Au$_5$Ag$_6$Pt [C2/m, monoclinic]
functional: DFT-r2SCAN
mean Bader basin volume (Pt): 18.5 Å³
mean Bader basin volume (Ag): 15.9 Å³
mean Bader basin volume (Au): 18.3 Å³

Al$_7$NiLa$_2$ [I4$_1$md, tetragonal]
functional: DFT-r2SCAN
mean Bader basin volume (La): 23.1 Å³
mean Bader basin volume (Ni): 27.4 Å³
mean Bader basin volume (Al): 18.3 Å³

CaHf3TiSe8 [R-3m]
functional: r2SCAN+rVV10
mean Bader basin volume (Ca): 13.5 Å³
mean Bader basin volume (Hf): 13.2 Å³
mean Bader basin volume (Ti): 10.8 Å³
mean Bader basin volume (Se): 33.0 Å³

Au$_2$Ba$_3$Si$_4$ [C2/m, monoclinic]
functional: DFT-r2SCAN
mean Bader basin volume (Ba): 27.5 Å³
mean Bader basin volume (Au): 30.1 Å³
mean Bader basin volume (Si): 24.4 Å³

Ru$_5$MnSc$_6$ [Immm, orthorhombic]
functional: DFT-r2SCAN
mean Bader basin volume (Sc): 10.3 Å³
mean Bader basin volume (Mn): 18.7 Å³
mean Bader basin volume (Ru): 23.9 Å³

BaLaCl5 [C2/c]
functional: r2SCAN+rVV10
mean Bader basin volume (Ba): 26.4 Å³
mean Bader basin volume (La): 19.7 Å³
mean Bader basin volume (Cl): 28.7 Å³

ordered Ba$_{0.375}$Sr$_{0.625}$ [Cmmm, orthorhombic]
functional: DFT-r2SCAN
mean Bader basin volume (Ba): 53.4 Å³
mean Bader basin volume (Sr): 65.0 Å³

WNb$_2$S$_6$ [C2/m, monoclinic]
functional: r2SCAN+rVV10
mean Bader basin volume (W): 13.6 Å³
mean Bader basin volume (Nb): 11.7 Å³
mean Bader basin volume (S): 23.0 Å³

Ni$_{12}$Er$_2$P$_7$ [P$\bar{6}$, hexagonal]
functional: DFT-r2SCAN
mean Bader basin volume (Er): 13.7 Å³
mean Bader basin volume (Ni): 10.5 Å³
mean Bader basin volume (P): 14.3 Å³

HfTi2Rh [P4/mmm]
functional: DFT-r2SCAN
mean Bader basin volume (Hf): 21.7 Å³
mean Bader basin volume (Ti): 12.2 Å³
mean Bader basin volume (Rh): 21.7 Å³

AuPdSr$_2$Sb$_2$ [P$\bar{6}$m2, hexagonal]
functional: r2SCAN+rVV10
mean Bader basin volume (Sr): 19.8 Å³
mean Bader basin volume (Pd): 27.0 Å³
mean Bader basin volume (Au): 30.0 Å³
mean Bader basin volume (Sb): 33.9 Å³

Sn$_5$Ba$_3$ [Fdd2, orthorhombic]
functional: DFT-r2SCAN
mean Bader basin volume (Ba): 31.2 Å³
mean Bader basin volume (Sn): 42.0 Å³

Al$_2$Pd$_2$Ba [I4/mmm, tetragonal]
functional: DFT-r2SCAN
mean Bader basin volume (Ba): 26.2 Å³
mean Bader basin volume (Pd): 31.9 Å³
mean Bader basin volume (Al): 9.8 Å³

La5Sb4Te [Immm]
functional: r2SCAN+rVV10
mean Bader basin volume (La): 24.5 Å³
mean Bader basin volume (Sb): 44.9 Å³
mean Bader basin volume (Te): 43.8 Å³

Cs3Ge2Cl9 [P3m1]
functional: r2SCAN+rVV10
mean Bader basin volume (Cs): 36.2 Å³
mean Bader basin volume (Ge): 13.1 Å³
mean Bader basin volume (Cl): 30.5 Å³

SbAs$_3$ [Pmm2, orthorhombic]
functional: DFT-r2SCAN
mean Bader basin volume (Sb): 25.6 Å³
mean Bader basin volume (As): 24.0 Å³

Sn$_2$Ni$_2$Zr [P4/nmm, tetragonal]
functional: DFT-r2SCAN
mean Bader basin volume (Zr): 16.9 Å³
mean Bader basin volume (Ni): 15.6 Å³
mean Bader basin volume (Sn): 20.8 Å³

Cu$_4$La$_3$As$_4$O$_2$ [I4/mmm, tetragonal]
functional: DFT-r2SCAN
mean Bader basin volume (La): 20.2 Å³
mean Bader basin volume (Cu): 13.8 Å³
mean Bader basin volume (As): 23.3 Å³
mean Bader basin volume (O): 13.4 Å³

Sn$_2$MgTl$_2$S$_6$ [C2/m, monoclinic]
functional: r2SCAN+rVV10
mean Bader basin volume (Tl): 30.3 Å³
mean Bader basin volume (Mg): 5.8 Å³
mean Bader basin volume (Sn): 14.5 Å³
mean Bader basin volume (S): 28.5 Å³

Rh$_3$Ca$_2$P$_2$ [C2/m, monoclinic]
functional: DFT-r2SCAN
mean Bader basin volume (Ca): 13.2 Å³
mean Bader basin volume (Rh): 20.0 Å³
mean Bader basin volume (P): 18.0 Å³

PbTlPS$_4$ [Pnma, orthorhombic]
functional: r2SCAN+rVV10
mean Bader basin volume (Tl): 30.1 Å³
mean Bader basin volume (Pb): 23.6 Å³
mean Bader basin volume (P): 9.8 Å³
mean Bader basin volume (S): 27.8 Å³

VMgF$_4$ [Cmmm, orthorhombic]
functional: r2SCAN+U
mean Bader basin volume (Mg): 4.5 Å³
mean Bader basin volume (V): 10.2 Å³
mean Bader basin volume (F): 13.8 Å³

Pd$_9$MgY$_2$ [P4/mmm, tetragonal]
functional: DFT-r2SCAN
mean Bader basin volume (Y): 13.1 Å³
mean Bader basin volume (Mg): 5.5 Å³
mean Bader basin volume (Pd): 18.5 Å³

TiTa [P4/mmm]
functional: DFT-r2SCAN
mean Bader basin volume (Ti): 13.5 Å³
mean Bader basin volume (Ta): 21.9 Å³